DFT results

| Formula | Space group | System | Theory | Remark | Result | measured |
|---|---|---|---|---|---|---|
| Cd2HgTe3 | Imm2 | - | PBE | - | unit-cell edge length a 4.695 Å; lattice constant b 14.07 Å; c 6.632 Å; density ρ 6.126 g/cm³; avg. NN distance rNN 2.871 Å | - |
| rhombohedral Cs₂SnCl₃I₃ | R3m, rhombohedral | - | SevenNet-l3i5 (machine-learned potential) | - | atomic volume 43 Å³ per atom | - |
| CaMg2PBi | P3m1 | +3.6% biaxial strain in the (11-20) plane | PBEsol | without LO-TO splitting | highest Γ-point phonon frequency 275 1/cm | - |
| Sr2HfSnO6 | P4/mmm | - | HSEsol | - | computed Eg^dir 5.679 eV | - |
| GaAlAsSb | R3m | +3% shear strain between [1-100] and [11-20] | r2SCAN | - | computed Eg^dir 0.759 eV | - |
| beta′-AgMg | - | - | PBEsol | - | density of states within about 0.2 eV of the Fermi energy 0.280 states/eV per atom; mean carrier speed at the Fermi energy 12.72 10⁵ m/s; isotropic shear modulus μ (Hill approximation) 36.52 GPa; VRH-averaged elastic modulus E 94.34 GPa; elastic stiffness constant C11 96.59 GPa; elastic stiffness constant C12 64.90 GPa | C11 = 84 GPa (B2, single crystal, 298 K), C12 = 59.3 GPa (beta', single crystal, 77 K) |
| tetragonal ordered FeS₀.₅Se₀.₅ | P4/nmm, tetragonal | +3% biaxial strain in the (001) plane | rev-vdW-DF2 | doubtful | atomic volume 17 Å³ per atom | - |
| orthorhombic zirconium diarsenide | Pnma, orthorhombic | +4.5% shear strain between [100] and [010] | PBE | - | density of states within about 0.4 eV of the Fermi energy 0.208 states/eV per atom; strain energy per atom 12.38 meV per atom; τ 4.445 GPa | - |
| WRe3S4Te4 | P3m1 | - | rVV10 | - | heat of formation -0.1 eV per atom | - |
| Mg2AsH | P4/mmm | - | PW91 | - | elastic stiffness constant C33 153.9 GPa; elastic stiffness constant C44 24.26 GPa; ν_VRH 0.232; longitudinal wave velocity of the polycrystalline aggregate 5.951 km/s; S-wave velocity of the polycrystalline material 3.514 km/s; Debye temperature ΘD from the average sound velocity 455.7 K | - |
| monoclinic ordered WSe₀.₇₅Te₁.₂₅ | Pm, monoclinic | +0.5% biaxial strain in the (001) plane | optB88-vdW | - | atomic volume 26 Å³ per atom | - |
| AlBiO4 | P3121 | - | PBE | doubtful: it includes the strain energy of another functional's geometry | ΔE relative to P3221 0.01 meV per atom | - |